When tetragonal P42/nmc ZrO2 (epitaxially strained to the (101) plane of the polar phase at +1% biaxial strain, in its own lowest-energy orientation) is calculated with GGA-PBEsol (remark: not checked against measurements), the pseudocubic short-axis length is 5.072 Å, the intermediate pseudocubic lattice parameter is 5.101 Å and the pseudocubic long-axis length is 5.196 Å.
When the band of the Al-N stretch of NH2 bonded to Al (mixed with the motion of the slab's own bonds; one mode per cell) at the reacting site after the step N-H* + Hf(NMe2)4 → N-Hf(NMe2)3* + HNMe2 on AlN(10-10), with one NH2 on each top Al and one H on each top N (0.9 nm² cell) is calculated with rev-vdW-DF2 (remark: the product may have lower forms), the ⟨d⟩ of the stretching bonds is 1.843 Å.
When an O atom (neighbours Ga at 1.84 Å (which has 3 O), Zn at 1.88 Å (4 O), In at 2.15 Å (6 O), In at 2.61 Å (7 O); 2.95 Å from the defect) at an O vacancy (charge +1; the missing O was bonded to 1 In, 2 Ga and 1 Zn; nearest metals Ga at 1.8 Å, Ga at 1.9 Å, In at 2.7 Å, Zn at 2.9 Å and Zn at 3.7 Å) in amorphous InGaZnO4 of low density (5.24 g/cm³) is calculated with HSE06 on r²SCAN geometries (remark: a learned potential made the glass; this form is never the stable one in HSE06), the s-orbital spin population in the atom's PAW sphere is 0.006 electrons and the α minus β p-electron population in the atom's PAW sphere is 0.056 electrons.
We ran harmonic transition-state theory on r²SCAN+rVV10//rev-vdW-DF2 on the reaction WH2(Cp)* → WH2* + (Cp)* on W(110) (remark: the same calculation in rev-vdW-DF2 missed its lab check on barriers; DFT didn't follow the whole path) and found that its lg(k_fwd/s⁻¹) at 200 °C is -2.7, its lg(k_fwd/s⁻¹) at 300 °C is -0.2, its lg(k_fwd/s⁻¹) at 400 °C is 1.5 and its log10 of the reverse rate coefficient in s⁻¹ per surface site at 300 °C, for unit coverages of the reacting species is -0.4.
When the reaction Si-O + H2 → Si-H + H-O of one molecule with one Si-O bond in HfSiO4 in the amorphous state (for the bond with the lowest-energy transition state found) is calculated with r²SCAN+rVV10 (remark: barely checked against measurements; a learned potential made the glass; probably about 0.2 eV too low, to judge by coupled cluster on molecules; the search is unsure in glasses with a metal; the attacked bond doesn't fully break), the barrier height from the molecule's lowest-energy configuration adjacent to the bond is 1.27 eV.
When Cl on O's site in amorphous In-Zn oxide (In:Zn = 5:1) (at an O site originally bonded to Zn at 2.04 Å, In at 2.27 Å, In at 2.32 Å, In at 2.43 Å, In at 2.53 Å) is calculated with HISS (remark: a learned potential made the glass; not checked against measurements; one site in one model), the transition level ε(+1/-1) measured down from the CBM is -0.83 eV.
We ran optB88-vdW//rev-vdW-DF2 on the reaction CH3C(CH3)N* → CH3C(CH2)N* + H* on Co(0001) (remark: the same calculation in rev-vdW-DF2 missed its lab check) and found that its E_TS − E_IS, with the adsorbed reactant as initial state is 0.95 eV.
When electron-impact dissociative attachment of MoO2HCl gas forming MoO2Cl and H⁻ is calculated with CCSD(T)//ωB97X-D3(BJ) (remark: not checked against measurements; some of this molecule's thresholds have a large triples correction), the 0 K thermochemical limit for the reaction is 2.26 eV.
When a surface Mo atom (bonded to O and 10 Mo, and to Cl of the adsorbate; 1.1 Å below the adsorbate-free surface's top heavy atom; one of 4 alike) beside reacted Si2Cl6 (split into Cl4Si2 (on O) and 2 × Cl (on Mo)) on Mo(110)-(2×1) with 0.5 ML of O in threefold hollow sites (coverage 0.89 × 10¹⁴ cm⁻²) is calculated with PBEsol ΔSCF on r²SCAN+rVV10 geometries (remark: its lab check passed, but had no case like this; other products may be lower), the Mo 3d5/2 BE (vs. E_F, one-point calibration to experiment) is 228.07 eV and the Mo 3d5/2 binding energy shift relative to the substrate peak is 0.18 eV.
When Ru2LaGe2 in I4/mmm, #139 (r2SCAN-optimized geometry) is calculated with r²SCAN+SOC + Boltzmann transport with a constant relaxation time (remark: the same calculation in r2SCAN missed its lab check on Hall coefficients for a constant mean free path; so anisotropic that a polycrystal's value can lie far from the mean), the normal Hall coefficient at 295 K (low field along a, negative for n-type conduction) is 3.95 ×10⁻¹⁰ m³/C, the low-field ordinary Hall coeff. (295 K, B ∥ c, n-type negative) is 3.90 ×10⁻¹⁰ m³/C and the direction-averaged ordinary low-field Hall coefficient R_H at 295 K (negative for electrons) is 3.93 ×10⁻¹⁰ m³/C.
When the gas-phase dissociative ionization e⁻ + SiH(OEt)3 → Si(OEt)3 + H⁺ + 2 e⁻ is calculated with ωB97M-V//ωB97X-D3(BJ) (remark: not checked against measurements), the 0 K thermochemical limit for the reaction is 17.63 eV.
We ran r²SCAN on Dy-doped wurtzite GaN with Dy on 33.3% of cation sites (zero stress, single Ga32Dy16N48 SQS, monodomain state) (remark: not checked against measurements) and found that its piezoelectric coefficient e33 is 1.63 C/m², its piezoelectric coefficient e31 is -0.61 C/m², its piezoelectric coefficient e15 is -0.32 C/m² and its thin-film piezoelectric stress constant e31,f (clamped) is -1.46 C/m².
When polar orthorhombic (Pca21) ZrO2 with La on 6.25% of the cation sites and compensating vacancies on 1.56% of the O sites (stress-free, one quasi-random Zr30La2O63 cell) is calculated with r²SCAN+rVV10, the mean Bader charge on La atoms is 2.14 e, the mean Bader charge on Zr atoms is 2.68 e and the mean Bader charge on O atoms is -1.35 e.
When aqueous hydrolysis of the silicon–nitrogen bond by H2O in silicon nitride modeled as the Si(NH2)2F-NH2 cluster (microsolvated by 3 additional waters, in pure water, associative channel) is calculated with LC-ωPBE-D3(BJ)/SMD//B3LYP-D4 (remark: this method missed its lab check; ωB97M-V's Si-N barriers are far below those from measured etch rates), the Gibbs free energy barrier at 25 °C (largest rise from the reactants or any preceding minimum) is 60.6 kJ/mol and the log10(k_Eyring/s⁻¹) per bond at 25 °C in pure water is 2.2.
We ran rev-vdW-DF2//r²SCAN+rVV10 on the reaction Ru(EtCp)2 → C14H17Ru* + H* (by C-H scission; Ru(EtCp)2 = bis(ethylcyclopentadienyl)ruthenium) on 1 ML H(fcc)/Ru(0001) (A = 1.01 nm² per cell) (remark: r2SCAN+rVV10 missed its lab check on barriers) and found that its activation barrier relative to the adsorbed state is 1.72 eV and its saddle-point energy relative to the isolated reactants is 0.88 eV.
We ran rev-vdW-DF2 on SiH3OH adsorbed on Si-terminated Mo5Si3(110) and found that its change in zero-point energy upon adsorption is 0.01 eV, its total net Bader charge summed over the adsorbate atoms is -0.28 e, its work function shift on adsorption at 1 adsorbate per 1.01 nm² is 0.08 eV and its highest harmonic vibrational frequency of the adsorbate is 3659 cm^-1.
When one triplet O2 molecule in FSG dielectric (SiOF) with [F] = 7 at.% (Si36F8O68) (static geometry at the minimum-energy site of one simulation cell, centre 3.02 Å from the closest atom of the guest-free glass, closest contact O···F = 2.91 Å) is calculated with r²SCAN+rVV10 (remark: the glass is a bond-switching model; the search can miss sites where the gas takes an electron or reacts), the net molecular charge (Bader) is -0.01 e, the molecular spin moment ratio μ_mol/μ_free is 1, the intramolecular bond distance is 1.225 Å, the maximum atomic displacement of the glass is 0.06 Å and the deformation energy of the glass is 0.00 eV.
When an excess Ir atom in non-crystalline SiO2 (charge state 0, averaged over cells) is calculated with r²SCAN (remark: a learned potential made the glass), the Bader charge on the iridium (Ir) atom before migration is -0.13 e, the net spin moment at the start of migration is 1 Bohr magnetons, the d_NN(Ir) in the initial state of migration is 1.91 Å and the elastic strain energy of the glass network at the start of migration is 5.21 eV.
We ran GGA-PBEsol on Ti-site co-substituted SrTiO3 perovskite (1 In + 1 Ta, 4-f.u. cell) (lowest-energy config. found, stress = 0, SG P1, pseudocubic a ≤ b ≤ c) (remark: not checked against measurements; omits the quantum motion that keeps real SrTiO3 non-polar; includes local shifts around the defects) and found that its site-averaged Ti polar displacement δ_a is 0.093 Å, its average Ti polar off-centering along b is 0.095 Å and its average c-axis polar displacement of titanium atoms is 0.014 Å.
When the gas-phase dissociative ionization e⁻ + BMe2(CH2tBu) → BMe2 + CH2tBu⁺ (rearranged) + 2 e⁻ is calculated with r²SCAN-D4//ωB97X-D3(BJ) (remark: not checked against measurements), the 0 K thermochemical limit for the reaction is 10.34 eV.
When the dissociation of [WO3(H3SiO4)]⁻ into [WO3(H2SiO4)]²⁻ and H⁺ in water (ligand, in any protonation state: silicate) is calculated with ωB97M-V/C-PCM//B3LYP-D4 with no outer waters and a literature proton hydration energy (remark: the same calculation in ωB97M-V/SMD missed its lab check), the acid ionization constant (pK_a) at 25 °C is 15.4.
We ran HSE06 on r²SCAN geometries on 3C-SiC (F-43m) with Te on 1.56% of the Si sites (7.6×10²⁰ cm⁻³) (periodic array of neutral dopants, at the undoped r2SCAN lattice, no spin-orbit coupling) (remark: not checked against measurements) and found that its band velocity at the Fermi surface normalized to the undoped band's (corrected for the dopant array's band folding) is 1, its Fermi-surface spectral weight of the unfolded band is 92 %, its Te band character at E_F is 11 % and its host band weight on the substitution site before doping (at the Fermi surface) is 1.1 %.
When the reaction OH* + CF3COOH → O2CCF3* + H2O (surface group's replacement) on hydroxylated bixbyite In2O3(111) surface with a bridging OH density of 3.4 nm⁻² (A = 1.78 nm² per surface cell) is calculated with rev-vdW-DF2//r²SCAN+rVV10 (remark: not checked against measurements; the product isn't quite the equation's), the reaction energy ΔE, separated reactants → separated products is -0.77 eV, the reaction energy from separated reactants to adsorbed products, before desorption is -1.58 eV and the energy required to desorb the gaseous product is 0.81 eV.
We ran r²SCAN ΔSCF on r²SCAN+rVV10 geometries on an O atom (in C5MoO5; bonded to C; 2.7 Å above the adsorbate-free surface's top heavy atom; one of 4 alike) of the adsorbed product of the step Mo(CO)6 → Mo(CO)5* + CO on β-Si3N4(0001) with 6.0 NH2 and 6.0 NH per nm² (coverage 0.67 per nm²) (remark: its lab check passed, but had no case like this; the product may have lower forms) and found that its O 1s XPS peak position on a binding-energy scale zeroed at the adsorbate-free surface's vacuum level and calibrated with one measured line is 537.30 eV.